When sulfur dissolved at low concentration in β-divanadium nitride is calculated with DFT-r2SCAN (remark: it replaces N), the solution energy E_sol at solute saturation is 2.60 eV and the ΔV on adding the solute is 10.7 Å³ per solute atom.

When molybdenum dissolved at low concentration in D023-ZrGa3 is calculated with DFT-r2SCAN (remark: it replaces Zr), the solution energy E_sol at solute saturation is 1.05 eV and the ΔV on adding the solute is -8.7 Å³ per solute atom.

When aluminum dissolved at low concentration in Nb2B3 (niobium boride) (space group Cmcm, #63) is calculated with DFT-r2SCAN (remark: it replaces Nb), the solution energy E_sol at solute saturation is 0.77 eV and the ΔV on adding the solute is -2.8 Å³ per solute atom.

When a dilute Si solute in Cu2MnAl Heusler alloy (space group Fm-3m) is calculated with DFT-r2SCAN (remark: it replaces Al), the solution energy E_sol at solute saturation is 0.73 eV and the ΔV on adding the solute is -2.0 Å³ per solute atom.

When arsenic dissolved at low concentration in cobalt monoboride (CoB) (space group Pnma, #62) is calculated with DFT-r2SCAN (remark: it replaces B), the solution energy E_sol at solute saturation is 3.57 eV and the ΔV on adding the solute is 10.7 Å³ per solute atom.

When copper dissolved at low concentration in ScHf4N5 (scandium hafnium nitride) (space group I4/m, #87) is calculated with DFT-r2SCAN (remark: it replaces Hf), the solution energy E_sol at solute saturation is 1.40 eV and the ΔV on adding the solute is -0.7 Å³ per solute atom.

When aluminum dissolved at low concentration in intermetallic LiMg2Ga (space group Fm-3m, #225) is calculated with DFT-r2SCAN (remark: it replaces Ga), the solution energy E_sol at solute saturation is 0.12 eV, the ΔV on adding the solute is 4.6 Å³ per solute atom and the vacancy–solute binding energy at the most strongly binding neighbor site is -0.05 eV.

We ran DFT-r2SCAN on a dilute Sc solute in DyFeC2 (space group Amm2) (remark: it replaces Dy) and found that its solution energy E_sol at solute saturation is 0.54 eV and its ΔV on adding the solute is -3.9 Å³ per solute atom.

We ran DFT-r2SCAN on tin dissolved at low concentration in intermetallic Sr3Ir4Ga4 (space group I-43m, #217) (remark: it replaces Ga) and found that its solution energy E_sol at solute saturation is 0.88 eV and its ΔV on adding the solute is 8.9 Å³ per solute atom.

We ran DFT-r2SCAN on manganese dissolved at low concentration in Sc3S4 (scandium sulfide) (space group C2/m, #12) (remark: it replaces Sc) and found that its solution energy E_sol at solute saturation is 0.27 eV, its ΔV on adding the solute is 1.0 Å³ per solute atom and its solute magnetic moment is 4.3 μB.

We ran DFT-r2SCAN on rhodium dissolved at low concentration in Sr2Cu2O5 (strontium copper oxide) (space group Pbam, #55) (remark: it replaces Cu) and found that its solution energy E_sol at solute saturation is 0.25 eV, its ΔV on adding the solute is 7.9 Å³ per solute atom and its solute magnetic moment is 1.0 μB.

We ran DFT-r2SCAN on a dilute Si solute in Ti3NbN4 (space group Pm-3m) (remark: it replaces Nb) and found that its solution energy E_sol at solute saturation is 1.66 eV and its ΔV on adding the solute is -6.8 Å³ per solute atom.

We ran DFT-r2SCAN on a dilute substitutional O impurity at the C site (O_C) in α-niobium hemicarbide (space group Pnma, #62) and found that its solution energy E_sol at solute saturation is 0.23 eV and its ΔV on adding the solute is -1.9 Å³ per solute atom.

When aluminum dissolved at low concentration in orthorhombic tungsten monoboride is calculated with DFT-r2SCAN (remark: it replaces W), the solution energy E_sol at solute saturation is 0.59 eV and the ΔV on adding the solute is -1.5 Å³ per solute atom.

When zinc dissolved at low concentration in trinickel boride (Ni3B) (space group Pnma, #62) is calculated with DFT-r2SCAN (remark: it replaces Ni), the solution energy E_sol at solute saturation is 0.59 eV and the ΔV on adding the solute is 2.4 Å³ per solute atom.

We ran DFT-r2SCAN on aluminum dissolved at low concentration in MgZr5N6 (magnesium zirconium nitride) (space group C2/m, #12) (remark: it replaces Mg) and found that its solution energy E_sol at solute saturation is 1.62 eV and its ΔV on adding the solute is -3.3 Å³ per solute atom.

When rhodium dissolved at low concentration in TiVN2 (titanium vanadium nitride) (space group P4/mmm, #123) is calculated with DFT-r2SCAN (remark: it replaces V), the solution energy E_sol at solute saturation is 2.60 eV, the ΔV on adding the solute is 2.6 Å³ per solute atom and the solute magnetic moment is 0.6 μB.

When tin dissolved at low concentration in ε-cobalt monosilicide is calculated with DFT-r2SCAN (remark: it replaces Si), the solution energy E_sol at solute saturation is 1.77 eV and the ΔV on adding the solute is 9.7 Å³ per solute atom.

When a dilute substitutional Mg impurity at the Ta site (Mg_Ta) in WC-type tantalum(III) nitride is calculated with DFT-r2SCAN, the solution energy E_sol at solute saturation is 2.93 eV and the ΔV on adding the solute is -0.6 Å³ per solute atom.

When rhodium dissolved at low concentration in B1 scandium monoselenide is calculated with DFT-r2SCAN (remark: it replaces Se), the solution energy E_sol at solute saturation is 0.14 eV and the ΔV on adding the solute is 4.8 Å³ per solute atom.

When copper dissolved at low concentration in WC-type molybdenum monophosphide is calculated with DFT-r2SCAN (remark: it replaces P), the solution energy E_sol at solute saturation is 1.31 eV and the ΔV on adding the solute is 0.6 Å³ per solute atom.

We ran r²SCAN+rVV10 on scandium dissolved at low concentration in Pt2Te3 (platinum telluride) (space group R-3m, #166) (remark: it replaces Te) and found that its solution energy E_sol at solute saturation is 1.81 eV and its ΔV on adding the solute is -1.1 Å³ per solute atom.

We ran DFT-r2SCAN on molybdenum dissolved at low concentration in hexagonal dipalladium silicide (remark: it replaces Pd) and found that its solution energy E_sol at solute saturation is 1.27 eV and its ΔV on adding the solute is 1.7 Å³ per solute atom.

We ran DFT-r2SCAN on hafnium dissolved at low concentration in tungsten digermanide (WGe2) (space group I4/mmm, #139) (remark: it replaces W) and found that its solution energy E_sol at solute saturation is 0.45 eV and its ΔV on adding the solute is 6.9 Å³ per solute atom.

When a dilute Zn solute in Zr3RuO (space group Cmcm) is calculated with DFT-r2SCAN (remark: it replaces Ru), the solution energy E_sol at solute saturation is -0.07 eV and the ΔV on adding the solute is 0.4 Å³ per solute atom.

We ran DFT-r2SCAN on platinum dissolved at low concentration in Ti3Se4 (titanium selenide) (space group C2/m, #12) (remark: it replaces Se) and found that its solution energy E_sol at solute saturation is 1.29 eV and its ΔV on adding the solute is -4.3 Å³ per solute atom.

We ran DFT-r2SCAN on tin dissolved at low concentration in intermetallic WRu7 (space group P-6m2, #187) (remark: it replaces Ru) and found that its solution energy E_sol at solute saturation is 0.96 eV and its ΔV on adding the solute is 5.8 Å³ per solute atom.

When gallium dissolved at low concentration in intermetallic TiW3 (space group Fm-3m, #225) is calculated with DFT-r2SCAN (remark: it replaces W), the solution energy E_sol at solute saturation is 1.00 eV and the ΔV on adding the solute is -0.5 Å³ per solute atom.

When a dilute Sc solute in Pt7Cu (space group Fm-3m) is calculated with DFT-r2SCAN (remark: it replaces Cu), the solution energy E_sol at solute saturation is -0.01 eV and the ΔV on adding the solute is 5.2 Å³ per solute atom.

We ran DFT-r2SCAN on copper dissolved at low concentration in intermetallic Y3NiIr2In3 (space group P-62m, #189) (remark: it replaces Ir) and found that its solution energy E_sol at solute saturation is -0.17 eV and its ΔV on adding the solute is 0.8 Å³ per solute atom.

We ran DFT-r2SCAN on bismuth dissolved at low concentration in hexagonal dinickel phosphide (remark: it replaces P) and found that its solution energy E_sol at solute saturation is 2.25 eV and its ΔV on adding the solute is 15.7 Å³ per solute atom.

We ran DFT-r2SCAN on manganese dissolved at low concentration in intermetallic CoCu2Al7 (space group P4/mnc, #128) (remark: it replaces Co) and found that its solution energy E_sol at solute saturation is 0.33 eV and its ΔV on adding the solute is 3.2 Å³ per solute atom.